1. BiAsO4 (I41/a), -1.5% biaxial strain in the (110) plane: DFT-PBEsol (remark: without LO-TO splitting) highest phonon wavenumber at q = 0 (without LO–TO splitting) 785 cm⁻¹
2. orthorhombic Sn3Pb2Si3 (No. 38): DFT (LDA) (remark: without LO-TO splitting) highest phonon wavenumber at q = 0 (without LO–TO splitting) 397 cm⁻¹
3. Zr2N2Se (P63/mmc), +0.5% biaxial strain in the (0001) plane: PET-OMAD-S+D3(BJ) (machine-learned potential) (remark: without LO-TO splitting) highest phonon wavenumber at q = 0 (without LO–TO splitting) 633 cm⁻¹
4. HgAsAlSeTe3 (P1): DFT-HSE06 (remark: without LO-TO splitting) highest phonon wavenumber at q = 0 (without LO–TO splitting) 401 cm⁻¹
5. monoclinic Ni3Sn4 (No. 12), [010]–[100] shear strain: +3.6%: DFT (LDA) (remark: without LO-TO splitting) highest phonon wavenumber at q = 0 (without LO–TO splitting) 248 cm⁻¹
6. hexagonal MgScZn (No. 189): DFT-PBEsol (remark: without LO-TO splitting) highest phonon wavenumber at q = 0 (without LO–TO splitting) 283 cm⁻¹
7. orthorhombic GaAlB2P4 (No. 38), -3% isotropic strain within the (001) plane: vdW-DF2 (remark: without LO-TO splitting) highest phonon wavenumber at q = 0 (without LO–TO splitting) 656 cm⁻¹
8. hexagonal Ta4Cr3 (No. 191), uniaxial strain ε = +3.6% along [0001]: DFT-PBEsol (remark: without LO-TO splitting) highest phonon wavenumber at q = 0 (without LO–TO splitting) 312 cm⁻¹
9. In2Ga2AlAs5 (Imm2): PET-OMAD-S (machine-learned potential) (remark: without LO-TO splitting) highest phonon wavenumber at q = 0 (without LO–TO splitting) 338 cm⁻¹
10. rhombohedral GaAl4P4As (No. 160): PET-OMat-S (machine-learned potential) (remark: without LO-TO splitting) highest phonon wavenumber at q = 0 (without LO–TO splitting) 450 cm⁻¹
11. orthorhombic Nb5Ni (No. 65), -2% isotropic strain within the (001) plane: DFT-r2SCAN (remark: without LO-TO splitting) highest phonon wavenumber at q = 0 (without LO–TO splitting) 251 cm⁻¹
12. tetragonal WCu4 (No. 139): MACE-MPA-0 (machine-learned potential) (remark: without LO-TO splitting) highest phonon wavenumber at q = 0 (without LO–TO splitting) 218 cm⁻¹
13. cubic CoS (No. 216): DFT-HSE06 (remark: without LO-TO splitting) highest phonon wavenumber at q = 0 (without LO–TO splitting) 419 cm⁻¹
14. trigonal SrLuZn2Ga2 (No. 164): DFT-PBEsol (remark: without LO-TO splitting) highest phonon wavenumber at q = 0 (without LO–TO splitting) 216 cm⁻¹
15. BeHg3S4 (I-42m), +1% biaxial strain in the (001) plane: PET-OMAD-S (machine-learned potential) (remark: without LO-TO splitting) highest phonon wavenumber at q = 0 (without LO–TO splitting) 494 cm⁻¹
16. trigonal Pd2Ga2Ge (No. 164): MACE-MPA-0 (machine-learned potential) (remark: without LO-TO splitting) highest phonon wavenumber at q = 0 (without LO–TO splitting) 208 cm⁻¹
17. trigonal W2Se3Te (No. 156), +3% isotropic strain within the (0001) plane: rVV10 (remark: without LO-TO splitting) highest phonon wavenumber at q = 0 (without LO–TO splitting) 272 cm⁻¹
18. YCu3Zn2 (Cmmm): PET-MAD-S 1.6 (machine-learned potential) (remark: without LO-TO splitting) highest phonon wavenumber at q = 0 (without LO–TO splitting) 258 cm⁻¹
19. trigonal BaMoAsO6 (No. 149): DFT-r2SCAN (remark: without LO-TO splitting) highest phonon wavenumber at q = 0 (without LO–TO splitting) 737 cm⁻¹
20. trigonal In3N2P (No. 156), uniaxial strain ε = +3% along [11-20]: SevenNet-0 (machine-learned potential) (remark: without LO-TO splitting) highest phonon wavenumber at q = 0 (without LO–TO splitting) 475 cm⁻¹
21. trigonal Fe3As2 (No. 164): DFT-PBEsol (remark: without LO-TO splitting) highest phonon wavenumber at q = 0 (without LO–TO splitting) 335 cm⁻¹
22. triclinic In5GaAl2O12 (No. 1), +1% isotropic strain within the (100) plane: DFT-r2SCAN (remark: without LO-TO splitting) highest phonon wavenumber at q = 0 (without LO–TO splitting) 711 cm⁻¹
23. Zr2W (C2/m), on the lattice of Ti2W: SevenNet-l3i5 (machine-learned potential) (remark: without LO-TO splitting) highest phonon wavenumber at q = 0 (without LO–TO splitting) 277 cm⁻¹
24. NbPt2Se3Te3 (P3m1): r2SCAN+D3(BJ) (remark: without LO-TO splitting) highest phonon wavenumber at q = 0 (without LO–TO splitting) 251 cm⁻¹
25. rhombohedral Pb3Cd2S5 (No. 166): DFT-PBEsol (remark: without LO-TO splitting) highest phonon wavenumber at q = 0 (without LO–TO splitting) 247 cm⁻¹
26. SnV3C2Ge2 (Pmm2): DFT-r2SCAN (remark: doubtful; without LO-TO splitting) highest phonon wavenumber at q = 0 (without LO–TO splitting) 658 cm⁻¹
27. tetragonal Pb3SnSeTe3 (No. 123): GAM (remark: without LO-TO splitting) highest phonon wavenumber at q = 0 (without LO–TO splitting) 105 cm⁻¹
28. rhombohedral CdZn3Se4 (No. 160), +2.4% isotropic strain within the (11-20) plane: Stillinger-Weber (force field) (remark: without LO-TO splitting) highest phonon wavenumber at q = 0 (without LO–TO splitting) 320 cm⁻¹
29. B2 NiAl: DFT-HSE06 (remark: without LO-TO splitting) highest phonon wavenumber at q = 0 (without LO–TO splitting) 292 cm⁻¹
30. TiTaGaC (P-3m1), -3% biaxial strain in the (0001) plane: DFT-HSE06 (remark: without LO-TO splitting) highest phonon wavenumber at q = 0 (without LO–TO splitting) 741 cm⁻¹
31. orthorhombic AlB2As3 (No. 44): DFT-r2SCAN (remark: without LO-TO splitting) highest phonon wavenumber at q = 0 (without LO–TO splitting) 637 cm⁻¹
32. orthorhombic Ca2Pt2Cd (No. 71): DFT-PBEsol (remark: without LO-TO splitting) highest phonon wavenumber at q = 0 (without LO–TO splitting) 220 cm⁻¹